First-principles data

| formula | symmetry | system | functional | remark | result |
|---|---|---|---|---|---|
| ZrTiSi4 | F222 | (110) surface, 6.4 Å film | DFT-LDA | - | E_vac − E_F 4.22 eV |
| rhombohedral BiSbSnTe₄ | R3m | ultrathin sheet, 1-layer | r2SCAN+rVV10 | - | calculated energy band gap 0.90 eV |
| orthorhombic ordered Cd₀.₈₇₅Hg₀.₁₂₅Se₀.₇₅Te₀.₂₅ | Amm2 | As on the Se site (As_Se) (site 4 of 4), 1-in-12 replacement | GGA-PBEsol | - | a-axis lattice constant 4.378 Å; unit-cell edge length b 17.41 Å; c-axis length 12.41 Å; mean dopant-site bond length (CN = 4) 2.569 Å; change in cell volume per atom -0.238 % |
| cubic ordered Zn₀.₇₅Cd₀.₂₅O | P4̄3m | - | vdW-DF | doubtful: the result may have an error that comes from the set-up or the analysis | bulk modulus B 94 GPa |